Formula; Space group; Case; Method; Remark; Result
a-In-Ga-O (cation ratio In:Ga = 2:1); -; "O atom (bonded to 2 In and 1 Ga; 3.21 Å from the defect) at an O vacancy (charge 0; the missing O was bonded to 4 In; nearest metals In at 1.8 Å, In at 2.1 Å, In at 2.3 Å, In at 2.7 Å and Ga at 3.7 Å)"; r²SCAN; "such values missed their lab check; a learned potential made the glass"; "C_Q(¹⁷O) 4.94 MHz; asymmetry parameter η of the electric field gradient tensor 0.70"
amorphous In-Ga-Zn oxide (In:Ga:Zn = 1:4:1); -; Ga atom (bonded to 4 O at 1.81 to 1.89 Å) (the highest in coupling of 4 such), defect-free, quenched sample 3; r²SCAN; "such values missed their lab check; a learned potential made the glass"; "quadrupole interaction constant C_Q of the ⁷¹Ga nucleus 23.0 MHz; asymmetry parameter η of the electric field gradient tensor 0.87"
Al2O3 on cation-terminated In0.5Ga0.5As(001); -; "As atom (bonded to 1 Si at 2.52 Å, 1 Ga at 2.59 Å and 2 In at 2.63 to 2.67 Å; bonded to the added Si; 1.9 Å into the In0.5Ga0.5As from the interface) at a Ga dangling bond (backed by two As and one O) with Si in place of the Ga (charge +1; spin moment 1 μB; 0.5 Å into the In0.5Ga0.5As from the interface) in a stack"; HSE06 ΔSCF; "atoms' shifts narrowly missed their lab check; one small model of the interface; the alloy is an ordered stand-in; the mean of any spin-split line; the defect has rebonded away from its first site"; As 3d binding energy shift referenced to the average in the interior of defect-free In0.5Ga0.5As 0.67 eV
initially bare α-quartz SiO2(0001), closed by siloxane bridges, after replacing 3.5 O per nm² by 2 Cl each; -; reaction O(surface) + 2 HCl(g) → 2 Cl(surface) + H2O(g), 1.44 nm² cell; rev-vdW-DF2//r²SCAN+rVV10; "not checked against measurements; a rebuilt layer, which a real surface needn't reach"; mean ΔE_rxn from zero up to this coverage -0.51 eV
initially clean Si(100)-p(2×2) buckled-dimer surface with F at a coverage of 13.5 × 10¹⁴ cm⁻²; -; one impact of a neutral 25 eV Ar atom, incident along the normal, aimed at a point 0.1 Å from the highest atom, which is F, on a line that passes 0.10 Å from F 1.0 Å above the top and 1.01 Å from Si 0.2 Å below the top, slab at 0 K; r²SCAN molecular dynamics; "the slab is thin for this impact; one trajectory, not a mean"; "kinetic energy of the remaining atoms at the end of the simulation (530 fs) 2.44 eV; end-of-run PE gain (after 530 fs) 9.30 eV; total energy absorbed by the damping that represents the bulk at the final time of 530 fs 12.74 eV"
AlOs; Pm-3m; vacancy-mediated cobalt diffusion, Al-site substitutional–vacancy pair, vacancy also on the Al site; r²SCAN; in the lowest pair an atom of Os has filled the Al vacancy and left its own site empty; "cobalt Bader net charge in the minimum-energy state 0.35 e; m_Co, lowest-energy state 1.79 Bohr magnetons; ground-state relaxation volume -3.5 Å³; shortest Co–Os interatomic distance in the most stable configuration 2.54 angstrom; shortest Co–Al interatomic distance in the most stable configuration 2.90 angstrom"
reaction 3/2 [RhCl3]2(g) + 7/2 Si2H6(g) → Rh3Si4(s) + 3 SiHCl3(g) + 9 H2(g); -; -; CCSD(T) with measured sublimation enthalpies and rev-vdW-DF2's formation energy of the solid; -; enthalpy change of the reaction at 298 K -21.27 eV
a-InGaZnO (In:Ga:Zn = 2:3:1); -; Zn atom (bonded to 4 O at 1.95 to 2.05 Å), non-defective cell, melt-quench realization 7; HSE06 on r²SCAN geometries; "such values missed their lab check; a learned potential made the glass"; ⁶⁷Zn quadrupolar coupling constant C_Q -11.8 MHz